Computed values

ZnGa2GeN4 (space group I-42m)
functional: DFT (r2SCAN)
energy separation ΔE to the next valence band: 0.00 eV

WCs2F6 (space group #164)
functional: r2SCAN+U shifted to the HSE06 gap
refractive index n (λ → ∞): 1.59
ε_inf: 2.52
n(589 nm): 1.61
zero-frequency electronic birefringence Δn(0): 0.023
Δn at 589 nm: 0.032
E_onset (direct absorption, α = 1/μm): 5.97 eV

SnZr8 (space group #139)
functional: DFT (r2SCAN)
remark: metallic, and in good metals electrons carry most of the heat
K/G: 2.41
longitudinal sound velocity v_L: 4.71 km s⁻¹
transverse wave speed c_T: 2.43 km s⁻¹
average speed of sound: 2.72 km s⁻¹
T_Debye: 286 K
glass limit of κ_lat: 0.66 W m-1 K-1

YLa3Ca2Te6 (space group #12)
functional: r2SCAN+rVV10
average Ca Bader charge: 1.42 e
average La Bader charge: 1.49 e
average Y Bader charge: 1.71 e
average Te Bader charge: -1.51 e